Within r²SCAN, PrYPd2 in Pmmn, no. 59 (remark: 4f moments left out) is found to have a net moment of 0.00 μB per atom. Within r²SCAN, a (311) slab of HfZr2 in Cmcm, no. 63 is found to have a surface energy of 1.81 J/m². Within a learned potential, on slabs that it relaxed and DFT didn't, Ta3S2 in P21 is found to have a mean surface energy of the equilibrium shape, from slabs that a learned potential relaxed and DFT didn't of 0.62 J/m², a share of the equilibrium shape on its main form of face, from slabs that a learned potential relaxed and DFT didn't of 68 %, a flatness of the equilibrium shape, from slabs that a learned potential relaxed and DFT didn't of 3.72, an elongation of the equilibrium shape, from slabs that a learned potential relaxed and DFT didn't of 1.7 and a sphericity of the equilibrium shape, from slabs that a learned potential relaxed and DFT didn't of 0.61. Ag5Au3Sn4O12 in P-62m, no. 189 was studied in r²SCAN, where its density equals 8.54 g/cm³, its cohesive energy equals 3.94 eV/atom and its states at Fermi level equals 0.172 per eV per atom. Ti2Ir3Au in P4/nmm, no. 129 was studied in r²SCAN, where its density equals 15.69 g/cm³, its cohesive energy equals 6.28 eV/atom and its states at Fermi level equals 0.465 per eV per atom. LiAcTe2 in Fm-3m was studied in r2SCAN+rVV10, where its calculated band gap equals 0.93 eV. KPt2Si in P-3m1, no. 164 was studied in r²SCAN, where its volume equals 24.1 Å³ per atom. Within r²SCAN, a (110) slab of Ir2ZnAl in Fm-3m, no. 225 is found to have a work function of 4.98 eV. Ti6Nb4Al3Sn3 in P-62m was studied in r²SCAN, where its density equals 6.14 g/cm³, its cohesive energy equals 4.93 eV/atom and its states at Fermi level equals 0.453 per eV per atom. Within r²SCAN, IrPS in P21/c, no. 14 is found to have a shear modulus of 141 GPa and a Young's modulus of 343 GPa. Within r2SCAN+rVV10, from the elastic constants, KRaBaPt in P3m1, no. 156 is found to have a longitudinal sound speed of a polycrystal of 1.85 km/s, a shear sound speed of a polycrystal of 0.97 km/s and a Debye temperature from the elastic constants of 80 K. LaSnSb2 in P4/nmm, no. 129 was studied in r²SCAN, where its calculated band gap equals 0.00 eV. A (001) slab of CuAu-ordered copper aluminium diselenide was studied in DD-RSH-CAM, with the vacuum from r2SCAN+rVV10, where its ionisation energy by DD-RSH-CAM equals 5.74 eV and its electron affinity by DD-RSH-CAM equals 3.01 eV. Within HSE, Be3ZnPo2Te2 in Pm, no. 6 is found to have a calculated least direct gap of 2.13 eV. Within r²SCAN, HfNF in Fdd2, no. 43 is found to have an energy of formation of -2.82 eV per atom. Within r2SCAN, BAs, doped with 10^18.78 cm⁻³ Be, grown at 900 °C with anion share 0.4 is found to have a log10 of the holes per cm³ of 18.78 and a supersaturation of -0.345 eV.